First-principles data

[DFT (r2SCAN)] Heusler AlHfNi2 (Fm-3m): volume = 13.8 Å^3/atom
[r²SCAN+rVV10] NbLaO4(010) slab (P2/c): depth of the valence band maximum below the vacuum level in semilocal DFT = 7.11 eV, CBM depth below vacuum (semi-local functional) = 3.24 eV
[hybrid DFT (HSE06)] SiTeSe (Cc): calculated band-gap energy = 2.25 eV
[DFT (r2SCAN)] Sc2Pt2O7 (C2/c): volume = 12.3 Å^3/atom
[DFT (r2SCAN)] RuSn16Zr6InO48(11-20) slab (P-31m): surface energy = 1.36 J/m2
[r²SCAN+rVV10] PbLi2TeO6 (Pnn2): volume = 10.8 Å^3/atom
[DFT (r2SCAN)] Al3CuPN5 (P21): high-frequency dielectric constant ε∞ (r2SCAN) = 4.81
[r²SCAN+rVV10] Ba2NbAs3 (Pnma), no spin: formation energy = -1.11 eV/atom
[DFT (r2SCAN)] Hf3Ge4SbTe (Cmcm): magnetization M = 0.00 μ_B/atom
[DFT (r2SCAN)] Sr3IrAsH5 (P-6): volume = 16.5 Å^3/atom
[r²SCAN+U] Li5Mo3O12 (P-1) (remark: the magnetic order is undecided): magnetization M = 0.05 μ_B/atom
[hybrid DFT (HSE06)] Mg5Sb4O15 (P1): calculated band-gap energy = 2.81 eV